Relaxed structures from a DFT study of N on O's site near the interface of amorphous Al2O3 on amorphous InGaZnO4

They can include metastable forms and reference structures, such as a clean host or a free molecule. Learned potentials proposed many of the starting structures, and made any amorphous part.

A periodic cell (Al104Ga40In40NO315Zn40, net moment 1 μB), relaxed in HSE06:
540
Lattice="11 11 0 -11 11 0 0 0 25.6374" pbc="T T T"
O -3.423 9.467 0.211
O 7.58 9.465 0.216
O 0.26 9.909 0.223
O 0.268 20.903 0.222
Ga -2.695 3.757 0.295
Ga -2.702 14.754 0.299
In 2.584 3.956 0.472
In 2.585 14.955 0.483
O -5.298 7.198 0.641
O 5.693 7.198 0.621
Zn -4.087 11.23 0.646
Zn 6.912 11.228 0.645
Zn 3.538 11.549 0.661
Zn -7.456 11.552 0.666
In -1.596 9.075 1.041
In -1.59 20.072 1.044
Ga -5.311 5.312 1.065
O -2.02 5.327 1.081
In -0.051 6.137 1.139
In -7.421 7.52 1.063
In 3.576 7.523 1.051
O 1.389 7.711 1.1
Ga -5.312 16.316 1.053
O -2.021 16.327 1.073
In -0.048 17.132 1.148
O 1.391 18.707 1.114
O -5.155 14.225 1.158
O 5.836 14.223 1.167
O 3.835 5.402 1.265
O 3.837 16.4 1.28
O -1.92 2.681 1.599
Zn -0.011 2.88 1.601
O -7.656 9.808 1.571
O 3.334 9.813 1.575
O -7.949 13.22 1.624
O 3.054 13.212 1.63
O -1.922 13.685 1.608
Zn -0.011 13.887 1.611
O 0.387 0.952 1.712
O 0.386 11.957 1.719
Zn -9.535 9.645 1.817
Zn 1.457 9.639 1.815
O 0.909 4.47 2.168
O 0.919 15.475 2.182
O -5.184 11.29 2.317
O 5.81 11.283 2.314
O -1.352 7.537 2.514
O -2.196 10.565 2.475
O 8.81 10.558 2.479
O -1.334 18.534 2.518
Ga -5.178 13.112 2.556
Ga 5.808 13.103 2.559
O -4.618 16.578 2.838
O -4.622 5.567 2.853
Zn -2.56 5.8 2.937
Zn -2.557 16.801 2.928
O -6.707 7.705 3.072
O 4.297 7.707 3.057
Ga -0.631 11.289 3.078
Ga 10.376 11.287 3.077
Ga -8.141 13.034 3.425
Ga 2.845 13.019 3.428
Zn -2.157 2.855 3.501
O 0.409 9.722 3.484
In -6.722 9.883 3.451
In 4.272 9.878 3.454
Zn -2.142 13.862 3.517
O 0.421 20.726 3.491
O 1.062 6.725 3.679
O 1.075 17.717 3.714
O 7.161 13.044 3.808
O -3.831 13.054 3.812
Ga 1.345 4.883 3.936
Ga -0.258 7.977 3.943
O -6.385 13.679 3.858
O 4.601 13.661 3.873
Ga -0.243 18.978 3.949
Zn -6.004 15.681 3.96
Zn 4.998 15.671 3.972
Ga 1.353 15.872 3.965
In -3.614 10.91 4.13
In 7.382 10.903 4.122
O 2.906 11.345 4.121
O -8.089 11.352 4.095
Zn 2.883 7.115 4.245
O -1.697 4.536 4.265
In -4.989 7.332 4.287
In 6.017 7.327 4.276
O -1.683 15.554 4.254
Zn 2.89 18.12 4.277
O 1.642 3.007 4.364
O -4.973 9.392 4.408
O 6.027 9.385 4.4
O 1.645 14.004 4.361
O -0.883 1.457 4.469
O 3.203 5.183 4.519
O -0.885 12.45 4.48
O 3.216 16.179 4.563
O -3.112 6.89 5
Zn -9.372 10.205 5.034
Zn 1.611 10.176 5.027
O -3.1 17.911 4.996
O -8.024 8.842 5.128
O 2.968 8.823 5.116
O -2.244 10.057 5.489
O 8.75 10.077 5.497
Ga -5.26 13.432 5.507
Ga 5.7 13.4 5.499
O -4.787 15.238 5.486
O 6.171 15.2 5.518
Zn 0.053 3.004 5.647
O -0.379 8.104 5.737
Zn 0.136 13.95 5.674
O -0.374 19.116 5.743
O 0.839 4.916 5.849
O -4.377 11.893 5.95
O 6.565 11.869 5.931
O 0.859 15.907 5.885
In -2.743 16.015 5.947
In -2.767 4.99 5.956
O 5.056 6.837 6.109
O -5.953 6.851 6.123
In 2.734 3.949 6.275
In 2.792 15.038 6.37
In -1.233 11.529 6.48
In 9.764 11.556 6.473
In -2.354 8.219 6.558
N -6.844 13.308 6.618
O 4.14 13.326 6.584
In -2.347 19.234 6.56
Zn 0.278 6.539 6.715
O -10.176 10.744 6.734
O 0.822 10.731 6.722
Zn 0.28 17.541 6.713
In -7.129 8.323 6.934
In 3.864 8.289 6.919
O -1.351 2.618 6.992
O -1.252 13.586 7.042
Zn 2.747 11.94 7.108
O 1.389 2.538 7.192
Zn -8.343 11.969 7.208
O 1.503 13.534 7.186
O -6.853 10.422 7.32
O 4.151 10.388 7.283
Zn -5.364 16.371 7.344
Zn -5.38 5.415 7.389
O -1.613 6.3 7.363
O -1.61 17.308 7.364
O 1.73 7.694 7.61
O 1.726 18.697 7.608
In -4.622 10.822 7.672
In 6.37 10.811 7.659
O -3.597 4.45 7.79
O -3.946 8.811 7.796
O 7.057 8.807 7.799
O -3.561 15.412 7.777
O 4.005 4.394 7.866
Ga 0.824 9.309 7.922
Ga 0.809 20.304 7.917
O 3.985 15.5 8.003
O 8.436 11.42 8.139
O -2.539 11.404 8.155
In -2.891 13.541 8.515
In 8.066 13.56 8.49
Ga -6.55 13.642 8.57
Ga 4.412 13.724 8.559
O -0.879 20.056 8.649
O -0.853 9.055 8.671
O -4.873 12.844 8.719
O 6.076 12.885 8.655
In 0.225 3.029 8.849
In 0.256 14.01 8.814
Zn -2.46 5.519 9.008
O -6.813 8.332 9.026
O 4.198 8.324 9.014
Zn -2.432 16.494 9.003
O 3.343 12.165 9.11
O 5.873 6.089 9.248
Ga -7.118 10.22 9.215
Ga 3.893 10.221 9.174
O -7.681 12.135 9.197
O -5.093 6.126 9.287
O -9.047 9.756 9.361
O 1.987 9.768 9.35
O -0.037 1.097 9.581
O -1.59 3.784 9.625
Zn 2.267 7.606 9.579
In -4.708 8.149 9.642
In 6.289 8.117 9.624
O -0.008 12.092 9.566
O -1.551 14.783 9.637
Zn 2.242 18.594 9.576
O -5.286 10.35 9.796
O 5.704 10.372 9.771
O 1.68 3.91 10.004
In -1.597 10.903 9.983
In 9.361 10.91 9.962
O 1.666 14.9 10.022
Ga -1.028 18.9 10.145
O -2.668 7.056 10.231
Ga -1.005 7.898 10.166
Zn -9.359 11.468 10.213
Zn 1.693 11.511 10.156
O -2.689 18.044 10.215
O -6.494 14.447 10.33
Ga 4.723 5.29 10.417
O 0.505 6.93 10.405
O 4.511 14.443 10.373
Ga 4.692 16.302 10.376
O 0.469 17.916 10.394
Zn -4.801 12.175 10.595
Zn 6.134 12.22 10.55
O -2.866 12.47 10.609
O 8.085 12.476 10.592
O 3.233 6.436 10.773
O 3.212 17.44 10.772
Ga 2.87 3.01 11.162
Ga 2.865 14.031 11.199
O -1.24 9.361 11.329
O -1.26 20.37 11.307
In 1.241 5.346 11.601
In 1.184 16.326 11.61
In -1.835 2.832 11.725
O 2.196 12.419 11.732
In -1.79 13.829 11.749
O -8.835 12.433 11.751
O -7.629 9.381 11.869
O 3.382 9.359 11.875
O -5.562 5.935 12.035
O 5.46 5.935 12.048
Zn -3.466 6.271 11.975
Ga -6.783 7.524 11.994
Ga 4.23 7.527 11.999
O -5.118 8.487 11.975
O 5.894 8.488 11.957
Zn -3.436 17.263 11.983
O -0.081 3.732 12.179
O -5.738 12.213 12.247
O 5.272 12.212 12.246
O -0.046 14.689 12.27
O -2.881 4.518 12.409
Zn -6.015 10.329 12.444
Zn 4.99 10.331 12.432
O -2.879 15.503 12.4
O 2.874 4.259 12.483
O 2.842 15.275 12.519
O -0.851 1.147 12.838
O -0.856 12.085 12.818
Ga 0.971 1.305 13.128
Ga -1.205 8.924 13.128
Ga 0.965 12.266 13.082
Ga -1.207 19.929 13.105
O -2.707 7.749 13.222
O -2.701 18.748 13.21
O 0.547 8.256 13.445
Ga -8.716 9.128 13.36
Ga 2.284 9.102 13.357
Zn 4.355 15.901 13.448
O 0.546 19.287 13.438
Zn 4.351 4.895 13.462
O 3.273 7.341 13.531
O 3.265 18.368 13.53
O 0.588 16.618 13.649
O 0.642 5.585 13.678
Ga -5.058 13.033 13.707
Ga 5.947 13.038 13.704
Ga -4.317 8.431 13.777
Ga 6.69 8.432 13.766
O -3.208 13.174 13.793
O 7.799 13.198 13.81
Al -0.001 3.997 13.929
O 1.542 10.742 13.937
O -9.465 10.771 13.958
O -5.12 14.835 14.028
O 5.876 14.838 14.024
Al -3.244 4.067 14.075
O -4.756 10.182 14.09
O 6.253 10.181 14.082
Al -3.236 15.048 14.066
Al 0.07 14.996 14.058
O 1.035 13.544 14.347
O 1.024 2.64 14.358
O -1.507 9.922 14.618
O 9.483 9.93 14.591
Al 0.661 6.964 14.678
Al 0.654 17.982 14.66
In -1.689 12.054 14.803
In 9.302 12.055 14.811
O -1.546 14.811 14.847
O -1.526 3.88 14.851
O -3.518 16.572 15.042
O -3.536 5.58 15.052
O -7.894 9.235 15.13
O 3.12 9.223 15.122
O -5.256 7.608 15.236
O 5.754 7.602 15.225
Al -7.353 7.509 15.342
Al 3.66 7.503 15.344
O 4.145 5.696 15.366
O -5.684 12.447 15.387
O 5.328 12.448 15.385
O 4.133 16.7 15.36
O -0.792 7.221 15.621
O -0.796 18.235 15.61
Al -9.049 10.441 15.7
Al 1.961 10.432 15.679
Al -4.816 10.929 15.688
Al 6.193 10.927 15.681
Al -5.169 5.689 15.846
O 1.991 6.767 15.771
Al -5.152 16.679 15.832
O 1.979 17.772 15.756
O 3.078 3.411 15.868
O 3.087 14.407 15.858
Al 1.395 2.545 16.124
Al 2.486 5.058 16.14
Al -2.357 6.48 16.068
Al -1.158 8.959 16.079
Al 1.421 13.527 16.097
O 0.679 15.269 16.118
Al 2.461 16.051 16.104
Al -2.356 17.487 16.066
Al -1.17 19.97 16.051
O -3.176 11.311 16.229
O 7.831 11.299 16.235
O -8.765 12.017 16.326
O 2.253 12 16.324
O -0.474 1.886 16.417
O 0.704 4.275 16.381
O -2.803 8.235 16.38
O 8.195 8.243 16.37
O 0.479 9.652 16.386
Al -6.399 13.758 16.431
Al 4.606 13.756 16.429
O 0.454 20.669 16.394
O -0.459 12.872 16.462
Al -1.157 3.581 16.683
Al -1.162 14.574 16.666
O -5.469 9.749 16.808
O 5.541 9.749 16.801
O -5.238 15.092 16.783
O 5.752 15.098 16.788
Al -4.484 8.215 16.941
Al 6.516 8.213 16.936
O -2.08 5.135 17.211
O -2.91 13.801 17.244
O 8.076 13.797 17.232
O -2.063 16.137 17.202
O -7.044 7.667 17.301
O 3.981 7.672 17.302
O -4.352 6.391 17.375
O -4.332 17.386 17.363
Al -3.712 4.305 17.631
Al -3.704 15.311 17.626
O -8.284 10.166 17.692
O 2.735 10.16 17.699
Al -6.818 9.313 17.85
Al -3.097 12.149 17.78
Al 7.908 12.148 17.784
O 2.594 5.229 17.902
Al 4.203 9.318 17.853
O -6.705 12.927 17.94
O 4.302 12.926 17.941
O 2.527 16.216 17.873
O 1.528 2.548 18.115
Al 0.992 9.577 18.097
O 1.544 13.578 18.072
Al 0.968 20.581 18.107
Al -8.371 12.055 18.164
Al 2.639 12.052 18.156
Al 2.731 17.88 18.343
Al 2.758 6.895 18.355
O -0.715 3.489 18.53
Al 1.123 4.329 18.51
O -0.675 14.51 18.502
O 1.384 7.946 18.58
O -0.808 9.087 18.561
Al -0.108 12.789 18.642
Al 1.15 15.307 18.633
O 1.373 18.948 18.576
O -0.811 20.087 18.588
Al -0.107 1.798 18.722
O -4.266 8.492 18.721
O 6.738 8.49 18.717
O -4.511 11.535 18.651
O 6.493 11.533 18.655
O 0.873 11.204 18.833
O -1.669 11.807 18.751
O 9.333 11.811 18.763
O 0.094 5.754 18.853
O -10.138 11.195 18.868
O 0.117 16.747 18.896
Al -3.793 17.779 19.147
Al -1.546 5.044 19.219
Al -3.8 6.779 19.151
Al -1.54 16.044 19.214
O -3.543 4.735 19.338
O -2.066 6.83 19.343
Al -0.31 7.43 19.274
O -3.533 15.736 19.332
O -2.058 17.826 19.333
Al -0.308 18.433 19.287
Al -5.882 12.504 19.477
Al 5.12 12.501 19.481
O -6.454 9.347 19.632
O 4.558 9.351 19.634
Al -1.518 10.297 19.651
Al 9.487 10.303 19.667
Al -4.621 9.965 19.792
Al 6.385 9.965 19.796
O -7.656 11.876 19.893
O 3.343 11.875 19.894
O 3.475 6.764 19.965
O 3.464 17.741 19.95
O 1.839 4.275 20.309
O 1.874 15.248 20.344
O -5.05 6.387 20.358
O 5.957 6.386 20.352
O 0.451 12.915 20.447
O 0.439 1.9 20.498
O -3.006 10.17 20.501
O 7.996 10.174 20.51
O -5.013 13.8 20.453
O 5.982 13.801 20.459
Al -6.152 7.765 20.739
Al 4.858 7.766 20.749
Al -10.032 11.185 20.75
Al 0.97 11.201 20.718
O 2.054 9.756 20.843
Al -4.849 15.621 20.784
Al 6.152 15.622 20.789
O -1.229 4.71 20.947
O -8.937 9.749 20.861
Al -7.248 10.461 20.95
O -5.427 11.351 20.881
O 5.575 11.351 20.888
O -1.231 15.704 20.944
Al 2.939 5.472 21.03
O 0.108 7.465 20.998
Al 3.749 10.451 20.953
O 0.105 18.466 21.011
O -0.561 10.374 21.082
Al 2.951 16.474 21.056
O -0.565 21.366 21.105
Al 1.306 3.033 21.449
O -4.801 8.787 21.451
O 6.211 8.782 21.456
Al 1.299 14.003 21.471
O 4.365 4.565 21.618
O 4.375 15.571 21.639
Al 0.069 5.775 21.805
Al 1.662 8.17 21.762
Al -4.401 12.662 21.811
Al 6.599 12.664 21.814
Al 0.06 16.773 21.809
Al 1.66 19.163 21.776
O -7.382 8.246 22.004
O 3.623 8.288 21.999
O 1.841 6.293 22.146
Al -3.41 9.621 22.128
Al 7.595 9.622 22.135
O -2.74 13.345 22.244
O 8.259 13.348 22.245
O 1.829 17.279 22.153
O -3.816 4.854 22.305
O -3.818 15.852 22.299
Al -2.131 4.203 22.388
Al -2.133 15.198 22.388
O 0.994 11.467 22.53
O -8.318 13.454 22.483
O 2.686 13.458 22.499
O 0.457 3.996 22.63
O -10.002 11.435 22.559
O 0.442 14.979 22.632
O -7.137 10.938 22.753
O 3.861 10.943 22.754
Al -0.397 10.24 22.865
Al -6.862 14.361 22.896
Al 4.143 14.361 22.91
Al -0.398 21.227 22.886
O -1.945 9.076 22.98
O 9.054 9.072 22.995
O -4.007 11.107 23.001
O 6.998 11.11 23.006
O -1.207 5.939 23.084
O -5.396 13.391 23.117
O 5.605 13.387 23.125
O -1.212 16.933 23.087
O 0.759 8.854 23.264
Al -8.535 11.858 23.303
Al 2.46 11.856 23.3
O 0.754 19.834 23.276
O -5.963 6.456 23.607
O 5.036 6.468 23.571
Al -6.85 7.919 23.63
Al 4.151 7.933 23.621
Al -4.419 5.761 23.709
Al -1.716 7.462 23.748
Al -5.65 10.841 23.72
Al 5.35 10.85 23.718
Al -4.424 16.765 23.699
Al -1.715 18.456 23.757
Al -2.303 12.724 23.859
Al 8.694 12.721 23.859
O -1.687 3.544 24.19
O -3.413 7.164 24.182
O -5.634 9.136 24.236
O 5.37 9.144 24.233
O -1.013 11.529 24.171
O 9.982 11.526 24.181
O -1.691 14.542 24.193
O -3.415 18.162 24.181
Al 0.1 3.929 24.314
Al 0.095 14.927 24.321
O -6.942 14.476 24.663
O 4.061 14.477 24.675
O 2.833 8.062 24.751
O 2.834 19.051 24.76
Al 1.042 8.397 24.997
O -8.856 11.539 24.962
O 2.133 11.533 24.956
Al -5.288 13.648 25.008
Al 5.713 13.646 25.017
Al 1.044 19.386 25.008
O -4.305 4.617 25.102
O -4.311 15.619 25.091
O 0.998 5.127 25.213
O -0.735 7.663 25.217
Al -4.442 8.219 25.179
Al 6.56 8.224 25.174
O -5.807 11.814 25.21
O 5.191 11.814 25.214
O -3.499 12.961 25.168
O 7.499 12.962 25.17
O 0.999 16.123 25.218
O -0.734 18.655 25.226
O 0.567 2.564 25.316
O 0.563 13.564 25.326
Al 0.432 0.737 25.481
Al 0.427 11.739 25.486
